Computed values

Task: estimate the DFT (LDA) result for Ge2N4O2PbSi (space group P1) (remark: doubtful: it includes the strain energy of another functional's geometry).
Answer: formation energy referenced to the Cm phases of GeSiN2O and GePbN2O -6.699 meV per atom